DFT results

According to r2SCAN+SOC, Sc₅ZrRh₄ (110) [P4/mmm] (9.0 Å thick film) has a work function of 3.9 eV.
According to GGA-PBEsol, a (001) film of Nb₂Ru (around 10 angstroms thick, outermost niobium swapped out for tantalum) has a work function of 4.2 eV.
At the optB88-vdW level, IrRh₂ (001) [I4₁/amd] (17.1 Å thick film) shows a work function of 5.3 eV.
At the r²SCAN level, Rh₃CoGa₄ (110) [P4/mmm] (8.4 Å thick film) shows a work function of 4.8 eV.